DFT results

crystal, space group, method, remark, formation energy from the elements [eV atom⁻¹]
Pt₃Cd₇ intermetallic, Im3̄m, SevenNet-0 (machine-learned potential), -, -0.3
Hf5Te4, I4/m, r²SCAN+SOC, doubtful: it includes the strain energy of another functional's geometry, -0.7
TiRu₂Al₅ intermetallic, Pmmm, GGA-PBEsol, -, -0.4
WPt₄ intermetallic, I4/m, OFR2, doubtful: it includes the strain energy of another functional's geometry, -0.3
OsBi6O12, R-3, r²SCAN, -, -1.3
Pt₅NiAs (platinum nickel arsenide), P4/mmm, GGA-PBEsol, -, -0.1
BiSbTe₃, R3m, PET-OMAD-S (machine-learned potential), -, 0.0
LiRuC2O6, R-3, HSE, -, -1.5
Ag₇AuGa₂Sb (silver gold gallium antimonide), Cm, rMS-RPBEl, doubtful: it includes the strain energy of another functional's geometry, 0.0
LaHf, Pm-3m, r²SCAN+SOC, -, 0.4
MnVRh₂ intermetallic, P4/mmm, SevenNet-l3i5 (machine-learned potential), not the ground state; doubtful: it relaxed to a cell whose proportions differ from the given one's by over 8%, -0.3
NbBSe, R3̄m, rVV10, -, -0.8
NiAg4, Immm, optPBE-vdW, -, 0.1
MgB2GeO6, R-3, HSE, -, -2.4
HgPd2Ag, Fm-3m, AM05, -, -0.3
RuNi₄Al₅ intermetallic, P4/mmm, r²SCAN, -, -0.7
ScPtCo₂ intermetallic, P4/mmm, SevenNet-0 (machine-learned potential), doubtful: it relaxed to a cell whose proportions differ from the given one's by over 8%, -0.4
Al₂Hf₂O₇ (aluminum hafnium oxide), C2/m, GGA-PBEsol, -, -3.1
Pt₂Co₂GeSi₃, Pm, GGA-PBEsol, -, -0.6
Hf₄FeZn intermetallic, P4/mmm, r²SCAN, doubtful: it includes the strain energy of another functional's geometry, -0.1
ScCa₂TaO₆ (scandium calcium tantalum oxide), Fm3̄m, DFT-LDA, doubtful: it includes the strain energy of another functional's geometry, -3.4
SrNi₂Pb₂ intermetallic, I4/mmm, GGA-PBEsol, -, -0.1
RuBi₆O₁₂ (ruthenium bismuth oxide), R3̄, r²SCAN, -, -1.3
AuInSe₂ (gold indium selenide), R3̄m, r²SCAN, -, -0.4